Calculations on a (100) slab of Ag$_{2}$CuPS$_{4}$ (I$\bar{4}$, #82) (t$_{film}$ = 5.5 Å) with DFT-r2SCAN yield a calculated energy band gap of 2.1 eV.
With DFT-PBEsol, we obtain for a (110) slab of In$_{2}$SeS (Pmn2$_{1}$, #31) (t$_{film}$ = 7.6 Å) a calculated energy band gap of 1.0 eV.
Calculations on the (100) surface of Rh8Pd (I4/mmm) (8.0 Å film) with WC yield a calculated energy band gap of 0.0 eV.
Calculations on a (11$\bar{2}$0) slab of WMoAl$_{2}$N$_{4}$ (P3m1, #156) (t$_{film}$ = 7.5 Å) with PBEsol+DMFT yield a calculated energy band gap of 0.0 eV.